{"formula": "hexagonal RuCrBa2O6", "sg": "P63mc, #186", "xc": "DFT-r2SCAN", "highest magnetic moment on any atom [Bohr magnetons]": 1.86, "volume magnetization μ_0M [T]": 0.35}
{"formula": "AgMn3F8", "sg": "P-1", "xc": "r²SCAN+U", "highest magnetic moment on any atom [Bohr magnetons]": 4.17, "volume magnetization μ_0M [T]": 0.00, "energy of the lowest non-ferromagnetic order relative to the ferromagnetic state [meV per magnetic atom]": -10}
{"formula": "monoclinic FeBiSr2O6", "sg": "C2/m, #12", "xc": "r²SCAN+U", "highest magnetic moment on any atom [Bohr magnetons]": 3.95, "volume magnetization μ_0M [T]": 0.00, "energy of the lowest non-ferromagnetic order relative to the ferromagnetic state [meV per magnetic atom]": -87}
{"formula": "cubic RuFe", "sg": "Pm-3m, #221", "xc": "DFT-r2SCAN", "highest magnetic moment on any atom [Bohr magnetons]": 3.16, "volume magnetization μ_0M [T]": 0.00, "Fermi-level spin polarization magnitude [%]": 0.00, "energy of the lowest non-ferromagnetic order relative to the ferromagnetic state [meV per magnetic atom]": -44}
{"formula": "monoclinic CuSi2O5", "sg": "C2/m, #12", "xc": "r²SCAN+U+rVV10", "remark": "the magnetic order is undecided", "highest magnetic moment on any atom [Bohr magnetons]": 0.72, "volume magnetization μ_0M [T]": 0.10, "energy of the lowest non-ferromagnetic order relative to the ferromagnetic state [meV per magnetic atom]": 0.0}
{"formula": "tetragonal PtMn5As2", "sg": "P4/nmm, #129", "xc": "r²SCAN+rVV10", "highest magnetic moment on any atom [Bohr magnetons]": 4.00, "volume magnetization μ_0M [T]": 0.00, "Fermi-level spin polarization magnitude [%]": 0.00, "energy of the lowest non-ferromagnetic order relative to the ferromagnetic state [meV per magnetic atom]": -171}
{"formula": "RuSiO5", "sg": "P1", "xc": "r²SCAN+rVV10", "highest magnetic moment on any atom [Bohr magnetons]": 0.24, "volume magnetization μ_0M [T]": 0.02, "Fermi-level spin polarization magnitude [%]": 17}
{"formula": "CrRu4Ga2Al", "sg": "I4mm", "xc": "DFT-r2SCAN", "highest magnetic moment on any atom [Bohr magnetons]": 2.41, "volume magnetization μ_0M [T]": 0.13, "Fermi-level spin polarization magnitude [%]": 55, "energy of the lowest non-ferromagnetic order relative to the ferromagnetic state [meV per magnetic atom]": 7}
{"formula": "Fe2TcO5", "sg": "P-3c1", "xc": "r²SCAN+U", "highest magnetic moment on any atom [Bohr magnetons]": 3.88, "volume magnetization μ_0M [T]": 0.00, "energy of the lowest non-ferromagnetic order relative to the ferromagnetic state [meV per magnetic atom]": -254}
{"formula": "tetragonal ZrCu2O4", "sg": "I41/a, #88", "xc": "DFT-HSE06", "highest magnetic moment on any atom [Bohr magnetons]": 0.70, "volume magnetization μ_0M [T]": 0.33}
{"formula": "hexagonal Fe3MoYLu", "sg": "P63mc, #186", "xc": "DFT-r2SCAN", "highest magnetic moment on any atom [Bohr magnetons]": 2.55, "volume magnetization μ_0M [T]": 0.00, "Fermi-level spin polarization magnitude [%]": 0.00, "energy of the lowest non-ferromagnetic order relative to the ferromagnetic state [meV per magnetic atom]": -98}
{"formula": "Cu2WO6", "sg": "P42/mnm", "xc": "DFT-r2SCAN", "highest magnetic moment on any atom [Bohr magnetons]": 0.96, "volume magnetization μ_0M [T]": 0.00, "energy of the lowest non-ferromagnetic order relative to the ferromagnetic state [meV per magnetic atom]": -105}
{"formula": "Ca2Mg7Tc(CN2)10", "sg": "P-3m1", "xc": "DFT-r2SCAN", "remark": "the magnetic order is undecided", "highest magnetic moment on any atom [Bohr magnetons]": 0.79, "volume magnetization μ_0M [T]": 0.03, "Fermi-level spin polarization magnitude [%]": 99, "energy of the lowest non-ferromagnetic order relative to the ferromagnetic state [meV per magnetic atom]": 0.0}
{"formula": "rhombohedral NbMnS2", "sg": "R3m, #160", "xc": "DFT-r2SCAN", "highest magnetic moment on any atom [Bohr magnetons]": 3.75, "volume magnetization μ_0M [T]": 0.68, "Fermi-level spin polarization magnitude [%]": 81, "energy of the lowest non-ferromagnetic order relative to the ferromagnetic state [meV per magnetic atom]": 4}
{"formula": "ThMnAlGe", "sg": "Cmcm", "xc": "DFT-r2SCAN", "highest magnetic moment on any atom [Bohr magnetons]": 3.67, "volume magnetization μ_0M [T]": 0.00, "Fermi-level spin polarization magnitude [%]": 0.00, "energy of the lowest non-ferromagnetic order relative to the ferromagnetic state [meV per magnetic atom]": -21}
{"formula": "V2MnCo3Si2", "sg": "Pn-3m", "xc": "DFT-r2SCAN", "highest magnetic moment on any atom [Bohr magnetons]": 1.14, "volume magnetization μ_0M [T]": 0.52, "Fermi-level spin polarization magnitude [%]": 100}
{"formula": "monoclinic Ru2O6S", "sg": "P21, #4", "xc": "r²SCAN+rVV10", "highest magnetic moment on any atom [Bohr magnetons]": 0.75, "volume magnetization μ_0M [T]": 0.00, "Fermi-level spin polarization magnitude [%]": 0.00}
{"formula": "monoclinic Zr3MnN5", "sg": "Cm, #8", "xc": "DFT-r2SCAN", "highest magnetic moment on any atom [Bohr magnetons]": 3.19, "volume magnetization μ_0M [T]": 0.00, "energy of the lowest non-ferromagnetic order relative to the ferromagnetic state [meV per magnetic atom]": -2.2}
{"formula": "tetragonal Al2Be3Rh4Co2", "sg": "I4mm, #107", "xc": "DFT-r2SCAN", "highest magnetic moment on any atom [Bohr magnetons]": 1.96, "volume magnetization μ_0M [T]": 0.00, "Fermi-level spin polarization magnitude [%]": 0.00, "energy of the lowest non-ferromagnetic order relative to the ferromagnetic state [meV per magnetic atom]": -4}
{"formula": "FeGeS2", "sg": "Pmn21", "xc": "r²SCAN+rVV10", "highest magnetic moment on any atom [Bohr magnetons]": 2.95, "volume magnetization μ_0M [T]": 0.00, "energy of the lowest non-ferromagnetic order relative to the ferromagnetic state [meV per magnetic atom]": -332}
{"formula": "Ti3Nb2Sb", "sg": "P-3m1", "xc": "DFT-r2SCAN", "remark": "the magnetic order is undecided", "highest magnetic moment on any atom [Bohr magnetons]": 1.07, "volume magnetization μ_0M [T]": 0.00, "Fermi-level spin polarization magnitude [%]": 0.00}
{"formula": "orthorhombic Fe2Mn2Ta2Si5", "sg": "Ibam, #72", "xc": "DFT-r2SCAN", "highest magnetic moment on any atom [Bohr magnetons]": 2.42, "volume magnetization μ_0M [T]": 0.00, "Fermi-level spin polarization magnitude [%]": 0.00, "energy of the lowest non-ferromagnetic order relative to the ferromagnetic state [meV per magnetic atom]": -37}
{"formula": "monoclinic InPtFeO5", "sg": "P21, #4", "xc": "r²SCAN+U", "highest magnetic moment on any atom [Bohr magnetons]": 3.87, "volume magnetization μ_0M [T]": 0.00, "energy of the lowest non-ferromagnetic order relative to the ferromagnetic state [meV per magnetic atom]": -160}
{"formula": "monoclinic Fe3NiO5F", "sg": "C2, #5", "xc": "r²SCAN+U", "highest magnetic moment on any atom [Bohr magnetons]": 3.88, "volume magnetization μ_0M [T]": 0.00, "energy of the lowest non-ferromagnetic order relative to the ferromagnetic state [meV per magnetic atom]": -198}